DFT results

r2SCAN+rVV10 predicts that orthorhombic Rb2AgAs in Cmcm has an atomic volume of 32 Å3/atom.